First-principles data

Calculations on monoclinic germanium arsenide with r2SCAN+rVV10 yield a total magnetic moment per atom of 0.00 μB per atom.
With r2SCAN+U, we obtain for Li2Ni3AlO6 (C2) a total magnetic moment per atom of 0.00 μB per atom.